crystal & space group & system & method & magnetic moment per atom [μ_B/atom] & experiment \\
\hline
FeGe$_{2}$F$_{6}$ & P$\bar{1}$, #2 & - & LDA+U & 0.44 & - \\
Ag$_{2}$Cr$_{3}$TaS$_{8}$ & R$\bar{3}$m, #166 & parallel spins & PBEsol & 0.64 & - \\
MnGeCl$_{4}$ & C2/m, #12 & - & r²SCANh & 0.83 & - \\
LaMnSbO$_{6}$ & P312, #149 & pressure: 9 GPa & LMBJ & 0.33 & - \\
D019 Fe3Ga & P63/mmc & - & r2SCAN & 1.79 & - \\
AlB2-type MnB$_{2}$ & - & - & HISS & 0.00 & saturation moment per atom = 0.19 μB (per Mn atom, corrected for Mn3B4 impurity) \\
Cd$_{3}$Y$_{4}$Fe$_{2}$ & P2/m, #10 & spins antiparallel between neighbouring (010) planes & HISS & 0.00 & - \\
WNb$_{2}$Co & R$\bar{3}$m, #166 & - & PBEsol & 0.13 & - \\
Pt$_{7}$Ni$_{5}$ & Pmm2, #25 & - & PBEsol & 0.44 & - \\
Na2ScCrSe4 & P2/m & uud spin arrangement & r2SCAN & 0.12 & - \\
LaFeSnN & P4/nmm & spins ferromagnetic & HSE06 & 0.68 & - \\
Zn$_{4}$MnSe$_{4}$Te & I$\bar{4}$, #82 & - & r²SCANh & 0.50 & - \\